Simulation summary

a-HfO$_{2}$ (6.7 OH/nm²), trimethylindium adsorbed on a full inhibitor layer of butanethiol (bound by BuSH + OH* → C4H9S* + H2O; 3.3 per nm²), 1.19 nm² cell by HSE06-D3(BJ)//r2SCAN+rVV10 (remark: not checked against measurements; one patch of a glass that a learned potential made) -> molecular ΔE$_{ads}$ (negative for binding) -0.96 eV